First-principles data

According to r2SCAN, tetragonal scandium tellurate (P4$_{2}$/mnm) has a K$_{0}$ of 189 GPa.

At the r2SCAN level, tetragonal LaPtGa$_{2}$Al$_{4}$ (P4/mmm) shows a volume-normalized absorption cross section of a small nanosphere in water (400–700 nm) of 13 μm²/μm³ and a volume-normalized absorption cross section of a small nanosphere in water (700–1350 nm) of 5.3 μm²/μm³.

At the r2SCAN level, tetragonal Y$_{4}$ZnAl$_{3}$ (P4/mmm) shows a bare plasma frequency ω$_{pl}$ of 3.40 eV, a √⟨v_F²⟩ of 4.94 ×10⁵ m/s, a ρλ of 22.4 ×10⁻¹⁶ Ω m², a minimum plasma frequency of 2.99 eV, a largest principal value of ω$_{p}$ of 3.59 eV and a resistivity–mean free path product along the best axis of 20.4 ×10⁻¹⁶ Ω m².

At the r2SCAN level, rhombohedral CoPd$_{2}$Cu (R$\bar{3}$m) shows a density of states at the Fermi level of 0.85 per eV per atom.

At the r²SCAN+U shifted to the HSE06 gap level, monoclinic LuNiF$_{6}$ (C2/m) shows a zero-frequency electronic refractive index of 1.60, an ε$_{∞}$ of 2.54, an optical constant n at 589 nm of 1.65, a birefringence in the long-wavelength limit of 0.058, a birefringence at 589 nm of 0.055 and an Abbe no. of 11.

At the HSE06 level, monoclinic Rb$_{5}$TlCl$_{6}$ (C2/m) shows a calculated E$_{g}$ of 5.56 eV.

According to r2SCAN, orthorhombic Sc$_{2}$InB$_{2}$ (Cmmm) has a mean Bader charge on scandium atoms of 1.50 e, a mean Bader charge on indium atoms of -0.79 e and a mean Bader charge on boron atoms of -1.10 e.

At the r2SCAN level, cubic cobalt disulfide (Pa$\bar{3}$) shows a per-atom electron population of the occupied Co(3d) states of 7.7, a DOS-weighted average of E − E$_{F}$ over occupied Co 3d states of -2.18 eV, a per-atom electron population of the occupied S(3p) states of 4.3 and a DOS-weighted average of E − E$_{F}$ over occupied S 3p states of -5.31 eV.

According to r2SCAN, orthorhombic SrAu$_{5}$Si$_{2}$ (Immm) has a theoretical density of 11.9 g/cm3.

At the r2SCAN level, PbEu(OH)2Br2 (Cm) shows an energy separation to the next valence band of the same spin of 0.00 eV.

At the r2SCAN level, rhombohedral RbBa$_{3}$SbO$_{6}$ (R$\bar{3}$c) shows a mean Bader charge on rubidium atoms of 0.79 e, a mean Bader charge on barium atoms of 1.56 e, a mean Bader charge on antimony atoms of 2.87 e and a mean Bader charge on oxygen atoms of -1.39 e.

At the HSE06 level, NaTlMnI6 (P312) shows a calculated E$_{g}$^dir of 0.23 eV.